Relaxed structures from a DFT study of MoP(PF3) adsorbed on Mo/N-terminated β-Mo2N(001)

They can include metastable forms and reference structures, such as a clean host or a free molecule. Learned potentials proposed many of the starting structures, and made any amorphous part.

A slab (F3Mo73N36P2), relaxed in rev-vdW-DF2 with the first 72 atoms held:
114
Lattice="12.0037 0 0 -3.0009 9.0027 0 0 0 27.5" pbc="T T F"
Mo 1.511 1.5 6
Mo 7.512 1.5 6
Mo -1.49 4.501 6
Mo 4.511 4.501 6
Mo 1.51 7.502 6
Mo 7.512 7.502 6
N 0.01 0 6.094
N 6.012 0 6.094
N 3.011 3.001 6.094
N 9.013 3.001 6.094
N 0.01 6.002 6.094
N 6.012 6.002 6.094
Mo 4.511 1.5 6.189
Mo 10.513 1.5 6.189
Mo 1.511 4.501 6.189
Mo 7.512 4.501 6.189
Mo -1.49 7.502 6.189
Mo 4.511 7.502 6.189
Mo 3.011 0 7.997
Mo 9.013 0 7.997
Mo 0.01 3.001 7.997
Mo 6.012 3.001 7.997
Mo 3.011 6.002 7.997
Mo 9.013 6.002 7.997
N 1.511 1.5 8.091
N 7.512 1.5 8.091
N -1.49 4.501 8.091
N 4.511 4.501 8.091
N 1.51 7.502 8.091
N 7.512 7.502 8.091
Mo 0.01 0 8.185
Mo 6.012 0 8.185
Mo 3.011 3.001 8.185
Mo 9.013 3.001 8.185
Mo 0.01 6.002 8.185
Mo 6.012 6.002 8.185
Mo 4.511 1.5 9.993
Mo 10.513 1.5 9.993
Mo 1.511 4.501 9.993
Mo 7.512 4.501 9.993
Mo -1.49 7.502 9.993
Mo 4.511 7.502 9.993
N 3.011 0 10.088
N 9.013 0 10.088
N 0.01 3.001 10.088
N 6.012 3.001 10.088
N 3.011 6.002 10.088
N 9.013 6.002 10.088
Mo 1.511 1.5 10.182
Mo 7.512 1.5 10.182
Mo -1.49 4.501 10.182
Mo 4.511 4.501 10.182
Mo 1.51 7.502 10.182
Mo 7.512 7.502 10.182
Mo 0.01 0 11.99
Mo 6.012 0 11.99
Mo 3.011 3.001 11.99
Mo 9.013 3.001 11.99
Mo 0.01 6.002 11.99
Mo 6.012 6.002 11.99
N 4.511 1.5 12.084
N 10.513 1.5 12.084
N 1.511 4.501 12.084
N 7.512 4.501 12.084
N -1.49 7.502 12.084
N 4.511 7.502 12.084
Mo 3.011 0 12.178
Mo 9.013 0 12.178
Mo 0.01 3.001 12.178
Mo 6.012 3.001 12.178
Mo 3.011 6.002 12.178
Mo 9.013 6.002 12.178
N 0.001 6.01 14.024
Mo 1.438 7.578 14.016
N 6.003 0.007 14.05
N 2.993 3.017 14.059
N 9.035 2.975 14.062
Mo 4.475 4.534 14.114
N 6.011 5.982 14.081
N -2.994 8.991 14.063
Mo 7.561 1.431 14.168
Mo 1.5 1.535 14.174
Mo 4.492 1.494 14.249
Mo 1.449 4.449 14.242
Mo -1.461 4.494 14.17
Mo 4.569 7.529 14.203
Mo 7.475 7.505 14.183
Mo 10.55 1.509 14.265
Mo 7.536 4.485 14.251
Mo -1.478 7.51 14.273
Mo 3.013 0.032 15.972
Mo 6.087 2.924 15.955
Mo 0.034 3.009 16.014
Mo 8.998 3.014 16.048
Mo 8.982 5.96 15.983
Mo 2.914 6.084 16.01
Mo 2.988 2.967 16.098
Mo 0.006 5.967 16.056
Mo 6.024 6.061 16.125
Mo 5.985 8.897 16.079
Mo -2.956 8.983 16.053
Mo 3.154 8.978 16.077
N 4.688 4.315 16.218
N 1.443 7.575 16.161
N 1.488 1.494 16.349
N 7.608 1.488 16.338
N -1.495 4.49 16.315
N 7.617 7.49 16.357
P 4.456 7.437 17.638
Mo 3.825 5.082 17.908
F 0.623 3.445 18.34
F 0.431 5.782 18.319
P 1.698 4.692 18.689
F 1.287 4.662 20.236

A slab (F3Mo73N36P2), relaxed in rev-vdW-DF2 with the first 72 atoms held:
114
Lattice="12.0037 0 0 -3.0009 9.0027 0 0 0 27.5" pbc="T T F"
Mo 1.511 1.5 6
Mo 7.512 1.5 6
Mo -1.49 4.501 6
Mo 4.511 4.501 6
Mo 1.51 7.502 6
Mo 7.512 7.502 6
N 0.01 0 6.094
N 6.012 0 6.094
N 3.011 3.001 6.094
N 9.013 3.001 6.094
N 0.01 6.002 6.094
N 6.012 6.002 6.094
Mo 4.511 1.5 6.189
Mo 10.513 1.5 6.189
Mo 1.511 4.501 6.189
Mo 7.512 4.501 6.189
Mo -1.49 7.502 6.189
Mo 4.511 7.502 6.189
Mo 3.011 0 7.997
Mo 9.013 0 7.997
Mo 0.01 3.001 7.997
Mo 6.012 3.001 7.997
Mo 3.011 6.002 7.997
Mo 9.013 6.002 7.997
N 1.511 1.5 8.091
N 7.512 1.5 8.091
N -1.49 4.501 8.091
N 4.511 4.501 8.091
N 1.51 7.502 8.091
N 7.512 7.502 8.091
Mo 0.01 0 8.185
Mo 6.012 0 8.185
Mo 3.011 3.001 8.185
Mo 9.013 3.001 8.185
Mo 0.01 6.002 8.185
Mo 6.012 6.002 8.185
Mo 4.511 1.5 9.993
Mo 10.513 1.5 9.993
Mo 1.511 4.501 9.993
Mo 7.512 4.501 9.993
Mo -1.49 7.502 9.993
Mo 4.511 7.502 9.993
N 3.011 0 10.088
N 9.013 0 10.088
N 0.01 3.001 10.088
N 6.012 3.001 10.088
N 3.011 6.002 10.088
N 9.013 6.002 10.088
Mo 1.511 1.5 10.182
Mo 7.512 1.5 10.182
Mo -1.49 4.501 10.182
Mo 4.511 4.501 10.182
Mo 1.51 7.502 10.182
Mo 7.512 7.502 10.182
Mo 0.01 0 11.99
Mo 6.012 0 11.99
Mo 3.011 3.001 11.99
Mo 9.013 3.001 11.99
Mo 0.01 6.002 11.99
Mo 6.012 6.002 11.99
N 4.511 1.5 12.084
N 10.513 1.5 12.084
N 1.511 4.501 12.084
N 7.512 4.501 12.084
N -1.49 7.502 12.084
N 4.511 7.502 12.084
Mo 3.011 0 12.178
Mo 9.013 0 12.178
Mo 0.01 3.001 12.178
Mo 6.012 3.001 12.178
Mo 3.011 6.002 12.178
Mo 9.013 6.002 12.178
N 0.002 6.013 14.022
Mo 1.588 7.438 14.02
N 3.028 8.989 14.048
N 0.006 0.007 14.062
Mo 1.539 1.473 14.114
N 3.003 2.993 14.081
N 8.998 3.01 14.065
N 6.018 5.987 14.059
Mo 7.483 1.508 14.177
Mo 4.549 1.552 14.205
Mo 4.529 4.449 14.177
Mo 10.474 4.557 14.161
Mo -1.562 7.461 14.238
Mo 7.542 7.5 14.174
Mo 10.496 1.503 14.261
Mo 1.509 4.533 14.259
Mo 7.525 4.527 14.265
Mo 4.507 7.483 14.253
Mo 9.015 0.007 15.976
Mo -0.066 3.07 15.957
Mo -0.026 6.001 16.048
Mo 2.998 5.969 15.977
Mo 5.986 6.044 16.047
Mo 8.993 6.048 16.012
Mo 0.084 8.92 16.009
Mo 5.978 0.126 16.076
Mo 5.938 2.94 16.08
Mo 3.086 3.011 16.123
Mo 9.022 2.996 16.054
Mo 8.966 8.987 16.1
N 1.33 1.677 16.219
N 1.565 7.44 16.164
N 7.57 1.513 16.33
N 4.542 4.573 16.346
N 10.44 4.563 16.319
N 7.471 7.514 16.355
P 4.461 1.444 17.64
Mo 2.101 0.827 17.914
F -0.225 6.431 18.313
F 9.442 6.649 18.361
P -1.302 7.704 18.698
F -1.312 7.292 20.244

A slab (F3Mo73N36P2), relaxed in rev-vdW-DF2 with the first 72 atoms held:
114
Lattice="12.0037 0 0 -3.0009 9.0027 0 0 0 27.5" pbc="T T F"
Mo 1.511 1.5 6
Mo 7.512 1.5 6
Mo -1.49 4.501 6
Mo 4.511 4.501 6
Mo 1.51 7.502 6
Mo 7.512 7.502 6
N 0.01 0 6.094
N 6.012 0 6.094
N 3.011 3.001 6.094
N 9.013 3.001 6.094
N 0.01 6.002 6.094
N 6.012 6.002 6.094
Mo 4.511 1.5 6.189
Mo 10.513 1.5 6.189
Mo 1.511 4.501 6.189
Mo 7.512 4.501 6.189
Mo -1.49 7.502 6.189
Mo 4.511 7.502 6.189
Mo 3.011 0 7.997
Mo 9.013 0 7.997
Mo 0.01 3.001 7.997
Mo 6.012 3.001 7.997
Mo 3.011 6.002 7.997
Mo 9.013 6.002 7.997
N 1.511 1.5 8.091
N 7.512 1.5 8.091
N -1.49 4.501 8.091
N 4.511 4.501 8.091
N 1.51 7.502 8.091
N 7.512 7.502 8.091
Mo 0.01 0 8.185
Mo 6.012 0 8.185
Mo 3.011 3.001 8.185
Mo 9.013 3.001 8.185
Mo 0.01 6.002 8.185
Mo 6.012 6.002 8.185
Mo 4.511 1.5 9.993
Mo 10.513 1.5 9.993
Mo 1.511 4.501 9.993
Mo 7.512 4.501 9.993
Mo -1.49 7.502 9.993
Mo 4.511 7.502 9.993
N 3.011 0 10.088
N 9.013 0 10.088
N 0.01 3.001 10.088
N 6.012 3.001 10.088
N 3.011 6.002 10.088
N 9.013 6.002 10.088
Mo 1.511 1.5 10.182
Mo 7.512 1.5 10.182
Mo -1.49 4.501 10.182
Mo 4.511 4.501 10.182
Mo 1.51 7.502 10.182
Mo 7.512 7.502 10.182
Mo 0.01 0 11.99
Mo 6.012 0 11.99
Mo 3.011 3.001 11.99
Mo 9.013 3.001 11.99
Mo 0.01 6.002 11.99
Mo 6.012 6.002 11.99
N 4.511 1.5 12.084
N 10.513 1.5 12.084
N 1.511 4.501 12.084
N 7.512 4.501 12.084
N -1.49 7.502 12.084
N 4.511 7.502 12.084
Mo 3.011 0 12.178
Mo 9.013 0 12.178
Mo 0.01 3.001 12.178
Mo 6.012 3.001 12.178
Mo 3.011 6.002 12.178
Mo 9.013 6.002 12.178
N 5.999 6.016 14.032
N 6.005 0.007 14.054
Mo 7.544 1.464 14.108
N 2.994 3.01 14.063
N 9.003 2.989 14.075
N 0.014 5.985 14.062
Mo 7.598 7.439 14.064
N -2.974 8.991 14.055
Mo 1.487 1.504 14.177
Mo 10.533 1.532 14.212
Mo -1.467 4.441 14.175
Mo 7.528 4.529 14.241
Mo 4.45 4.557 14.153
Mo 1.538 7.509 14.177
Mo 4.446 7.47 14.244
Mo 4.483 1.492 14.259
Mo 1.527 4.531 14.266
Mo -1.481 7.487 14.258
Mo 5.918 3.083 15.938
Mo 3.008 0.007 15.985
Mo 6.026 5.971 16.015
Mo 9.003 5.951 15.988
Mo 3.01 6.056 16.013
Mo 11.967 0.102 16.081
Mo -0.068 2.92 16.082
Mo 3.022 3.009 16.053
Mo 9.093 3.03 16.115
Mo 0.005 6.041 16.052
Mo 6.098 8.867 16.064
Mo 2.98 9.001 16.108
N 7.325 1.723 16.213
N 7.584 7.414 16.249
N 1.567 1.507 16.325
N -1.438 4.578 16.348
N 4.445 4.581 16.334
N 1.487 7.525 16.36
P 10.437 1.461 17.64
Mo 8.049 0.874 17.89
F 3.566 6.63 18.367
P 4.004 8.096 19.006
F 2.642 8.293 19.81
F 4.798 7.375 20.197

A slab (F3Mo73N36P2), relaxed in rev-vdW-DF2 with the first 72 atoms held:
114
Lattice="12.0037 0 0 -3.0009 9.0027 0 0 0 27.5" pbc="T T F"
Mo 1.511 1.5 6
Mo 7.512 1.5 6
Mo -1.49 4.501 6
Mo 4.511 4.501 6
Mo 1.51 7.502 6
Mo 7.512 7.502 6
N 0.01 0 6.094
N 6.012 0 6.094
N 3.011 3.001 6.094
N 9.013 3.001 6.094
N 0.01 6.002 6.094
N 6.012 6.002 6.094
Mo 4.511 1.5 6.189
Mo 10.513 1.5 6.189
Mo 1.511 4.501 6.189
Mo 7.512 4.501 6.189
Mo -1.49 7.502 6.189
Mo 4.511 7.502 6.189
Mo 3.011 0 7.997
Mo 9.013 0 7.997
Mo 0.01 3.001 7.997
Mo 6.012 3.001 7.997
Mo 3.011 6.002 7.997
Mo 9.013 6.002 7.997
N 1.511 1.5 8.091
N 7.512 1.5 8.091
N -1.49 4.501 8.091
N 4.511 4.501 8.091
N 1.51 7.502 8.091
N 7.512 7.502 8.091
Mo 0.01 0 8.185
Mo 6.012 0 8.185
Mo 3.011 3.001 8.185
Mo 9.013 3.001 8.185
Mo 0.01 6.002 8.185
Mo 6.012 6.002 8.185
Mo 4.511 1.5 9.993
Mo 10.513 1.5 9.993
Mo 1.511 4.501 9.993
Mo 7.512 4.501 9.993
Mo -1.49 7.502 9.993
Mo 4.511 7.502 9.993
N 3.011 0 10.088
N 9.013 0 10.088
N 0.01 3.001 10.088
N 6.012 3.001 10.088
N 3.011 6.002 10.088
N 9.013 6.002 10.088
Mo 1.511 1.5 10.182
Mo 7.512 1.5 10.182
Mo -1.49 4.501 10.182
Mo 4.511 4.501 10.182
Mo 1.51 7.502 10.182
Mo 7.512 7.502 10.182
Mo 0.01 0 11.99
Mo 6.012 0 11.99
Mo 3.011 3.001 11.99
Mo 9.013 3.001 11.99
Mo 0.01 6.002 11.99
Mo 6.012 6.002 11.99
N 4.511 1.5 12.084
N 10.513 1.5 12.084
N 1.511 4.501 12.084
N 7.512 4.501 12.084
N -1.49 7.502 12.084
N 4.511 7.502 12.084
Mo 3.011 0 12.178
Mo 9.013 0 12.178
Mo 0.01 3.001 12.178
Mo 6.012 3.001 12.178
Mo 3.011 6.002 12.178
Mo 9.013 6.002 12.178
N 8.996 3.014 14.048
Mo 10.436 4.566 14.019
N 0.018 5.991 14.023
N 0.018 0.009 14.082
Mo 1.482 1.527 14.113
N 3.015 2.994 14.062
N 6.006 6.017 14.059
N 3.025 8.994 14.066
Mo 10.477 1.45 14.205
Mo 7.541 1.493 14.177
Mo 1.581 4.543 14.238
Mo 4.482 4.504 14.173
Mo 1.55 7.446 14.162
Mo 7.495 7.555 14.177
Mo 4.529 1.499 14.261
Mo 7.515 4.52 14.253
Mo -1.488 7.471 14.259
Mo 4.498 7.476 14.265
Mo 6.01 2.994 15.977
Mo -0.064 3.085 16.008
Mo 0.045 6.004 16.047
Mo 3.03 5.955 16.012
Mo 6.037 5.959 16.047
Mo 9.026 6.035 15.977
Mo 0.087 8.933 15.957
Mo 6.004 0.004 16.054
Mo 9.087 0.06 16.08
Mo 9.046 2.874 16.077
Mo 3.056 3.016 16.1
Mo 8.938 8.994 16.124
N 1.691 1.323 16.219
N 10.458 4.563 16.163
N 7.454 1.487 16.331
N 1.584 7.44 16.32
N 7.482 7.431 16.346
N 4.552 4.488 16.355
P 10.564 1.559 17.639
Mo 0.921 2.175 17.914
F 0.241 5.57 18.316
F 2.576 5.353 18.362
P 1.316 4.299 18.701
F 1.329 4.713 20.247

A slab (F3Mo73N36P2), relaxed in rev-vdW-DF2 with the first 72 atoms held:
114
Lattice="12.0037 0 0 -3.0009 9.0027 0 0 0 27.5" pbc="T T F"
Mo 1.511 1.5 6
Mo 7.512 1.5 6
Mo -1.49 4.501 6
Mo 4.511 4.501 6
Mo 1.51 7.502 6
Mo 7.512 7.502 6
N 0.01 0 6.094
N 6.012 0 6.094
N 3.011 3.001 6.094
N 9.013 3.001 6.094
N 0.01 6.002 6.094
N 6.012 6.002 6.094
Mo 4.511 1.5 6.189
Mo 10.513 1.5 6.189
Mo 1.511 4.501 6.189
Mo 7.512 4.501 6.189
Mo -1.49 7.502 6.189
Mo 4.511 7.502 6.189
Mo 3.011 0 7.997
Mo 9.013 0 7.997
Mo 0.01 3.001 7.997
Mo 6.012 3.001 7.997
Mo 3.011 6.002 7.997
Mo 9.013 6.002 7.997
N 1.511 1.5 8.091
N 7.512 1.5 8.091
N -1.49 4.501 8.091
N 4.511 4.501 8.091
N 1.51 7.502 8.091
N 7.512 7.502 8.091
Mo 0.01 0 8.185
Mo 6.012 0 8.185
Mo 3.011 3.001 8.185
Mo 9.013 3.001 8.185
Mo 0.01 6.002 8.185
Mo 6.012 6.002 8.185
Mo 4.511 1.5 9.993
Mo 10.513 1.5 9.993
Mo 1.511 4.501 9.993
Mo 7.512 4.501 9.993
Mo -1.49 7.502 9.993
Mo 4.511 7.502 9.993
N 3.011 0 10.088
N 9.013 0 10.088
N 0.01 3.001 10.088
N 6.012 3.001 10.088
N 3.011 6.002 10.088
N 9.013 6.002 10.088
Mo 1.511 1.5 10.182
Mo 7.512 1.5 10.182
Mo -1.49 4.501 10.182
Mo 4.511 4.501 10.182
Mo 1.51 7.502 10.182
Mo 7.512 7.502 10.182
Mo 0.01 0 11.99
Mo 6.012 0 11.99
Mo 3.011 3.001 11.99
Mo 9.013 3.001 11.99
Mo 0.01 6.002 11.99
Mo 6.012 6.002 11.99
N 4.511 1.5 12.084
N 10.513 1.5 12.084
N 1.511 4.501 12.084
N 7.512 4.501 12.084
N -1.49 7.502 12.084
N 4.511 7.502 12.084
Mo 3.011 0 12.178
Mo 9.013 0 12.178
Mo 0.01 3.001 12.178
Mo 6.012 3.001 12.178
Mo 3.011 6.002 12.178
Mo 9.013 6.002 12.178
N 6.002 6.014 14.025
Mo 7.59 7.436 14.017
N -2.976 8.99 14.047
N 6.007 0.017 14.075
N 2.995 3.007 14.065
N 8.998 2.993 14.083
N 0.014 5.991 14.055
Mo 1.482 1.502 14.176
Mo 7.527 1.49 14.162
Mo 10.541 1.54 14.208
Mo -1.478 4.456 14.163
Mo 4.472 4.559 14.151
Mo 1.523 7.515 14.166
Mo 4.448 7.476 14.243
Mo 4.492 1.498 14.264
Mo 1.522 4.528 14.254
Mo 7.507 4.535 14.26
Mo -1.491 7.483 14.251
Mo 3.024 0.002 15.983
Mo 5.9 3.086 15.958
Mo 2.956 6.026 15.982
Mo 5.95 5.996 16.048
Mo 8.997 5.962 15.976
Mo 0.003 6.053 16.044
Mo 6.12 8.902 16.005
Mo 0.006 0.129 16.079
Mo -0.057 2.95 16.074
Mo 3.008 3.011 16.052
Mo 9.076 2.999 16.126
Mo 2.995 8.962 16.111
N 7.572 7.426 16.167
N 1.586 1.513 16.33
N 7.281 1.728 16.293
N -1.457 4.569 16.316
N 4.411 4.581 16.337
N 1.49 7.512 16.384
P 10.531 1.48 17.609
Mo 8.215 0.873 17.911
F 5.623 6.425 18.318
P 5.711 7.926 19.092
F 7.197 7.632 19.58
F 4.97 7.352 20.381
